Computed values

| crystal | system | method | remark | result |
|---|---|---|---|---|
| perovskite CaTiO3 with 1 La for Ca and 1 Al for Ti in 8 formula units | one quasi-random cell, stress-free, space group P1, pseudocubic axes a ≤ b ≤ c, single domain at 0 K and fixed strain | DFT-LDA | the same calculation in r2SCAN+rVV10 missed its lab check; r2SCAN+rVV10 overestimates undoped CaTiO3's permittivity | permittivity between fields of ±1 MV/cm (along b) 111; polarization induced by 1 MV/cm (along b, in the stiffer sense) 9.59 μC/cm²; energy density stored at 1 MV/cm (along b, in the stiffer sense) 4.20 J/cm³; polarization induced by 1 MV/cm (along b, in the softer sense) 9.89 μC/cm²; energy density stored at 1 MV/cm (along b, in the softer sense) 4.42 J/cm³ |
| HfCl<sub>4</sub> on anatase TiO<sub>2</sub>(101) after fluorination to 5.2 terminal and 5.2 bridging F per nm² | coverage 0.86 per nm², intact | r2SCAN+rVV10 | - | shortest bond from adsorbate Hf to surface F 2.37 Å; largest change in Hf-Cl bond length on adsorption 0.030 Å |